Computed values

Calculations on the etch step H2O2(g) → H2O (near the surface, with no covalent bond to it) + O (on its neighbour Si and the site's own Si), with the surface's Si-Si (the named bond) parted (the first reaction of H2O2 near the Si-Si back bond of (*Si)3SiH) on Si(111) capped by a monolayer of H, one on each topmost Si (1.15 nm² surface cell) with HSE06-D3(BJ)//r²SCAN+rVV10 (remark: not checked against measurements) yield an adsorption energy before reaction (negative if bound) of -0.16 eV and a reaction energy (from the separated reactants to the product) of -4.41 eV.
With HSE06-D3(BJ)//r²SCAN+rVV10 with a CCSD(T) cluster correction, we obtain for the etch step (*O)3SiF + HBr(g) → (*O)2SiBrF + *OH (HBr breaking the Si-O back bond) on a-SiO₂ (4.1 OH/nm²) (Si site, starting coordination 1 F (1.56 Å) + 3 O (1.61, 1.62, 1.63 Å), rupture of the 1.63 Å bond, lateral cell area 1.45 nm²) (remark: not checked against measurements; one patch of a glass that a learned potential made; one site of one small amorphous model; the surface is metastable, as it has a lower form) an adsorption energy before reaction (negative if bound) of -0.56 eV and a reaction energy (from the separated reactants to the product) of -0.77 eV.
With ωB97M-V//r²SCAN+rVV10, we obtain for the reaction O-H* + Hf(NEtMe)4 → O-Hf(NEtMe)3* + HNEtMe (first ligand exchange) on hydroxylated α-Al₂O₃ substrate, (0001) face, bridging OH site density 15.3 nm⁻² (1.37 nm² surface cell) (remark: not checked against measurements) an adsorption energy before reaction (negative if bound) of -1.35 eV, a reaction energy (from the separated reactants to the separated products, at the best site found) of -2.41 eV and a reaction energy (from the separated reactants to the adsorbed products, before desorption) of -0.88 eV.
Calculations on the reaction GeH4(g) → GeH3* + H* (dissociative adsorption) at the two atoms of one dimer (bare Si and bare Si) on clean Si(001)-(2×1) surface with a nearby Ge atom in the nearest equivalent top site without a bond to the reaction site (2.36 nm² surface cell) with HSE06-D3(BJ)//r²SCAN+rVV10 (remark: not checked against measurements) yield an adsorption energy before reaction (negative if bound) of -0.65 eV and a reaction energy (from the separated reactants to the product) of -2.44 eV.
With rev-vdW-DF2//r²SCAN+rVV10, we obtain for the ligand transfer F* + SiHCl(CH3)2 → Cl* + SiHF(CH3)2, which hands Cl to a top Zr atom (originally bonded to 5 F and 3 O) on ZrO₂(1̄11) (monoclinic, fluorinated surface, 18.0 F/nm²) (1.33 nm² surface cell) (remark: not checked against measurements; the starting site has a lower form; the surface is metastable, as it has a lower form) an adsorption energy before reaction (negative if bound) of -0.52 eV and a reaction energy (from the separated reactants to the adsorbed products, before desorption) of 0.54 eV.
Calculations on the reaction Ge-H* + SiH3(NiPr2) → Ge-SiH3* + HNiPr2 (ligand exchange on a hydrogen-ended surface) on dimerized Ge(100)-(2×1), θ(H) = 1 ML, one H on every dimer atom (1.28 nm² surface cell) with RPBE//r²SCAN+rVV10 (remark: not checked against measurements) yield an adsorption energy before reaction (negative if bound) of 0.33 eV, a reaction energy (from the separated reactants to the separated products) of -0.25 eV, a reaction energy (from the separated reactants to the adsorbed products, before desorption) of 0.32 eV and a desorption energy of the gaseous product of -0.57 eV.
With HSE06-D3(BJ)//r²SCAN+rVV10 with a CCSD(T) cluster correction, we obtain for the etch step (*N)2(*NH)SiF + HF(g) → (*N)2SiF2···*NH2 (HF adding across the Si-N back bond (to *NH); biaxially strained by -2%) on β-Si₃N₄(0001) slab capped with 6.0 NH₂/nm² and 6.0 NH/nm² (1.44 nm² surface cell) (remark: not checked against measurements) an adsorption energy before reaction (negative if bound) of -0.43 eV and a reaction energy (from the separated reactants to the product) of 0.32 eV.
With r²SCAN+rVV10, we obtain for the reaction O-H* + SiMe3(NMe2) → O-SiMe3* + HNMe2 (first ligand exchange) on hydroxylated bixbyite In₂O₃(111) with 3.4 bridging OH/nm² (1.78 nm² surface cell) (remark: not checked against measurements) an adsorption energy before reaction (negative if bound) of -0.96 eV, a reaction energy (from the separated reactants to the separated products) of -0.24 eV, a reaction energy (from the separated reactants to the separated products, at the best site found) of -1.06 eV, a reaction energy (from the separated reactants to the adsorbed products, before desorption) of -0.77 eV and a desorption energy of the gaseous product of 0.53 eV.